DFT results

Crystal, System, Functional, Remark, Magnetic moment within the Si's atomic spheres (at 3.97 fs) [μB], Magnetic moment within the Si's atomic spheres (at 8.38 fs) [μB], Magnetic moment within the Si's atomic spheres (at 12.32 fs) [μB], Magnetic moment within the Si's atomic spheres (at 17.44 fs) [μB], Magnetic moment within the Si's atomic spheres (at 23.29 fs) [μB], Magnetic moment within the Si's atomic spheres (at 30.13 fs) [μB]
amorphous SiO2 with Si-CH3 at a density of 4.1 nm⁻², "recoil ejection of Si from the surface, 28.22 eV primary knock-on atom Si, 5.60 Å deeper than the outermost atom, 4 Si–O bonds to the slab, directed along the normal toward vacuum, 1.45 nm² cell, 0 K, one simulation", r2SCAN molecular dynamics, a learned potential made the glass, 0.00, 0.18, 0.27, 0.05, 0.01, 0.00